Calculated properties

At the r²SCAN level, the antipolar Pbca phase of ZrO₂ with 6.25% of the cations replaced by La, another 6.25% by Sc and 3.12% of the O atoms removed for charge compensation (zero stress, one Zr₂₈La₂Sc₂O₆₂ special quasirandom structure (SQS)) (remark: not checked against measurements) shows a computed band gap (counting any defect levels) of 4.0 eV.

At the HSE06 on r²SCAN+rVV10 geometries level, tetragonal (P42/nmc) HfO2 with Mg on 6.25% of the cation sites and Nb on 12.5% of the cation sites (stress-free, one quasi-random Hf26Nb4Mg2O64 cell) (remark: not checked against measurements; the tetragonal cell is distorted, and is tetragonal only on average) shows a computed band gap (counting any defect levels) of 4.4 eV.

At the HSE06 on r²SCAN+rVV10 geometries level, monoclinic (P21/c) Hf0.5Zr0.5O2 with La on 3.12% of the cation sites and H on 1.56% of the anion sites (stress-free, one quasi-random Zr16Hf15LaO63H cell) (remark: not checked against measurements) shows a computed band gap (counting any defect levels) of 5.4 eV.

According to r²SCAN, calcium and niobium co-doped HfO₂, antipolar orthorhombic phase (Pbca), at 6.25% and 12.5% of cation sites, respectively (zero stress, one Hf₂₆Nb₄Ca₂O₆₄ special quasirandom structure (SQS)) (remark: not checked against measurements) has a computed band gap (counting any defect levels) of 3.0 eV.

At the HSE06 on r²SCAN+rVV10 geometries level, wurtzite ZnO in which Na replaces 4.17% of the cations and 2.08% of the O sites are left vacant for charge compensation (unstressed, one Zn₄₆Na₂O₄₇ SQS, uniform polarity inversion across the flat-layer hexagonal state) shows a computed band gap (at the transition state) of 2.5 eV.

At the HSE06 on r²SCAN+rVV10 geometries level, zinc blende ZnO co-doped with 4.17% Na and 4.17% In on the cation sites (zero stress, one Zn₄₄Na₂In₂O₄₈ special quasirandom structure (SQS)) (remark: this method missed its lab check) shows a computed band gap (counting any defect levels) of 1.8 eV.

According to HSE06 on r²SCAN+rVV10 geometries, ZrO₂ in the monoclinic P21/c phase, Al substituting on 3.12% of cation sites and Cl on 1.56% of anion sites (zero stress, one Zr₃₁AlO₆₃Cl special quasirandom structure (SQS)) (remark: not checked against measurements) has a computed band gap (counting any defect levels) of 5.2 eV.

At the DFT-LDA level, Ba-substituted polar orthorhombic Hf₀.₅Zr₀.₅O₂ with Ba on 3.12% of cation sites and 1.56% of the O sites vacant to compensate it ((001) film, 0% biaxial strain, one Zr₁₆Hf₁₅BaO₆₃ SQS) (remark: not checked against measurements) shows a computed band gap (counting any defect levels) of 3.8 eV.

At the HSE06 on r²SCAN+rVV10 geometries level, Ti-doped polar orthorhombic Hf₀.₅Zr₀.₅O₂ (Pca2₁) with Ti on 12.5% of cation sites (-2% biaxial strain relative to the polar phase's (001) plane, lowest-energy orientation for this phase, one Hf₁₄Zr₁₄Ti₄O₆₄ SQS cell) (remark: not checked against measurements) shows a computed band gap (counting any defect levels) of 4.6 eV.

At the GGA-PBEsol level, rock salt ZnO with Na on 25% of the cation sites and Al on 25% of the cation sites (stress-free, one quasi-random Zn24Na12Al12O48 cell) (remark: the same calculation in HSE06 missed its lab check) shows a computed band gap (counting any defect levels) of 1.9 eV.

At the HSE06 on r²SCAN+rVV10 geometries level, rutile TiO2 with 1 Lu for Ti and 1 interstitial H in 16 formula units (lowest arrangement found, stress-free, space group P1) (remark: not checked against measurements; the rutile cell can't hold a distortion that may lower it; 4f levels left out) shows a computed band gap of 3.5 eV.

At the HSE06 on r²SCAN+rVV10 geometries level, HfO₂ + 6.25 at.% Sn (cation basis), orthorhombic Pbca, antipolar (+2% biaxial strain relative to the polar phase's (001) plane, lowest-energy orientation for this phase, one Hf₃₀Sn₂O₆₄ SQS cell) (remark: not checked against measurements) shows a computed band gap (counting any defect levels) of 5.5 eV.

At the HSE06 on r²SCAN+rVV10 geometries level, wurtzite-structure ZnO with 8.33% of its cation sites occupied by Be ((0001) film biaxially strained by -3%, one Zn₄₄Be₄O₄₈ SQS, P reversal in 48 f.u., lowest path found, path unconstrained) shows a computed band gap (at the transition state) of 2.8 eV.

According to HSE06 on r²SCAN+rVV10 geometries, polar orthorhombic (Pca21) HfO2 with La on 6.25% of the cation sites and compensating vacancies on 1.56% of the O sites ((001) film at -2% biaxial strain, one quasi-random Hf30La2O63 cell, uniform polarization reversal through the tetragonal structure) (remark: the tetragonal structure is distorted) has a computed band gap (at the transition state) of 5.8 eV.

At the HSE06 on r²SCAN+rVV10 geometries level, polar orthorhombic (Pca21) ZrO2 with Be on 3.12% of the cation sites and compensating vacancies on 1.56% of the O sites ((111) film at +2% biaxial strain, one quasi-random Zr31BeO63 cell, lowest unconstrained path found for polarization reversal in 32 formula units) shows a computed band gap (at the transition state) of 5.4 eV.

At the HSE06 on r²SCAN+rVV10 geometries level, Ca-substituted polar orthorhombic Hf₀.₅Zr₀.₅O₂ with Ca on 6.25% of cation sites and 3.12% of the O sites vacant to compensate it ((111) epitaxial film, biaxial strain of -2%, alloy modelled by one Hf₁₅Zr₁₅Ca₂O₆₂ SQS, spatially uniform switching by oxygen transit through the metal planes, via Pbcm) shows a computed band gap (at the transition state) of 5.0 eV.

At the HSE06 on r²SCAN+rVV10 geometries level, antipolar orthorhombic (Pbca) HfO2 with Gd on 6.25% of the cation sites and compensating vacancies on 1.56% of the O sites (clamped to the polar phase's (111) plane at +1% biaxial strain, in its own lowest orientation, one quasi-random Hf30Gd2O63 cell) (remark: not checked against measurements; 4f levels left out) shows a computed band gap (counting any defect levels) of 5.6 eV.

According to HSE06 on r²SCAN+rVV10 geometries, P42/nmc tetragonal HfO₂ containing 9.38% aluminum and 9.38% phosphorus on the metal sites (zero stress, one Hf₂₆Al₃P₃O₆₄ special quasirandom structure (SQS)) (remark: not checked against measurements; the tetragonal cell is distorted, and is tetragonal only on average) has a computed band gap (counting any defect levels) of 5.9 eV.

At the HSE06 on r²SCAN+rVV10 geometries level, N-doped Pca2₁ ZrO₂ with N substituting on 3.12% of the anion sublattice and compensating O vacancies on 1.56% of O sites (Zr₃₂O₆₁N₂ cell, energetically most favorable orientation of this phase when held to the polar phase's (001) plane at -2% equibiaxial strain) (remark: not checked against measurements) shows a computed band gap (counting any defect levels) of 4.7 eV.

At the HSE06 on r²SCAN+rVV10 geometries level, (Li, Si) co-doped layered hexagonal AlN with 2.08% Li and 4.17% Si on the cation sites, layers held flat (zero stress, one Al₄₅Si₂LiN₄₈ special quasirandom structure (SQS)) (remark: this method missed its lab check) shows a computed band gap (counting any defect levels) of 4.7 eV.

At the HSE06 on r²SCAN+rVV10 geometries level, Hf₀.₅Zr₀.₅O₂ in the tetragonal P42/nmc structure with Tb replacing 12.5% of the cations, charge-balanced by vacancies on 3.12% of the O sites (zero stress, one Hf₁₄Zr₁₄Tb₄O₆₂ special quasirandom structure (SQS)) (remark: not checked against measurements; the tetragonal cell is distorted, and is tetragonal only on average; nearer to cubic than to tetragonal; 4f levels left out) shows a computed band gap (counting any defect levels) of 5.6 eV.

According to r²SCAN+rVV10, HfO₂ + 12.5 at.% Ti (cation basis), orthorhombic Pbca, antipolar (0% biaxial strain relative to the polar phase's (001) plane, lowest-energy orientation for this phase, one Hf₂₈Ti₄O₆₄ SQS cell) (remark: not checked against measurements) has a computed band gap (counting any defect levels) of 3.3 eV.

According to DFT-LDA, rock-salt MgO with 2 B for Mg and 1 Mg vacancy in 16 formula units (lowest arrangement found, stress-free, space group Fmm2) (remark: not checked against measurements) has a computed band gap of 4.5 eV.

According to HSE06 on r²SCAN+rVV10 geometries, calcium-doped HfO₂, antipolar orthorhombic phase (Pbca), 6.25% of cation sites doped, 3.12% of oxygen sites vacant as compensation (0% biaxial strain relative to the polar phase's (001) plane, lowest-energy orientation for this phase, one Hf₃₀Ca₂O₆₂ SQS cell) (remark: not checked against measurements) has a computed band gap (counting any defect levels) of 5.3 eV.

According to HSE06 on r²SCAN+rVV10 geometries, a bilayer of GaSe-type In2SSe (S-In-In-Se from the bottom) on InSe in AbbA CbbC stacking (anion positions in capital letters, lowest plane first, strained to remove the lattice mismatch) (remark: not checked against measurements) has a computed band gap of 1.9 eV.

According to GGA-PBEsol, Li+Hf co-substituted rocksalt AlN (cation-site fractions: 12.5% Li, 25% Hf) (zero stress, one Al₃₀Hf₁₂Li₆N₄₈ special quasirandom structure (SQS)) (remark: the same calculation in HSE06 missed its lab check) has a computed band gap (counting any defect levels) of 0.9 eV.

According to HSE06 on r²SCAN+rVV10 geometries, cation–anion codoped Pca2₁ HfO₂ (Sc on 6.25% of cation sites, H on 3.12% of anion sites) (zero stress, one Hf₃₀Sc₂O₆₂H₂ special quasirandom structure (SQS)) (remark: not checked against measurements) has a computed band gap (counting any defect levels) of 5.9 eV.

At the HSE06 on r²SCAN+rVV10 geometries level, wurtzite Zn0.67Mg0.33O with In on 8.33% of the cation sites and compensating vacancies on 4.17% of the cation sites (stress-free, one quasi-random Zn26Mg16In4O48 cell) (remark: this method missed its lab check) shows a computed band gap (counting any defect levels) of 2.9 eV.

According to DD-PBE0 on r²SCAN+rVV10 geometries, In/Ta co-substituted rutile TiO₂ (1 In and 1 Ta per 16 f.u., each replacing one Ti) (lowest-energy configuration in the search, zero-stress geometry, symmetry Cm) (remark: not checked against measurements; the rutile cell can't hold a distortion that may lower it) has a computed band gap of 3.1 eV.

At the HSE06 on r²SCAN+rVV10 geometries level, Zn₀.₆₇Mg₀.₃₃O in the NaCl (B1) structure with 4.17% cerium on the metal sites and compensating metal vacancies on 4.17% of them (zero stress, one Zn₂₈Mg₁₆Ce₂O₄₈ special quasirandom structure (SQS)) (remark: this method missed its lab check) shows a computed band gap (counting any defect levels) of 3.3 eV.

At the HSE06 on r²SCAN+rVV10 geometries level, polar orthorhombic (Pca21) ZrO2 with La on 6.25% of the cation sites and W on 3.12% of the cation sites (stress-free, one quasi-random Zr29La2WO64 cell, uniform polarization reversal with the polar and spacer layers swapping roles) shows a computed band gap (at the transition state) of 4.2 eV.

According to DFT-LDA, (Y, V) co-doped monoclinic Hf₀.₅Zr₀.₅O₂ (P21/c) with 9.38% Y and 9.38% V on the cation sites (zero stress, one Hf₁₃Zr₁₃Y₃V₃O₆₄ special quasirandom structure (SQS)) (remark: not checked against measurements) has a computed band gap (counting any defect levels) of 1.9 eV.